Computed values

According to r²SCAN+rVV10, the reaction O-AlMe(OiPr)* + OH → O-Al(OH)(OiPr)* + Me (ligand's substitution by a radical; following O-H* + AlMe2(OiPr) → O-AlMe(OiPr)* + CH4; the grafted Al is bonded to one O and one OH of the surface) on α-cristobalite SiO2(101) with 4.9 single silanols per nm² (1.63 nm² cell) (remark: the saddle may be that of another motion) has a Al-O distance at the transition state (a bond that the reaction forms) of 1.71 Å, a Al-C distance at the transition state (a bond that the reaction breaks) of 2.47 Å and a lower bound on the transition state's imaginary frequency of 66 cm-1.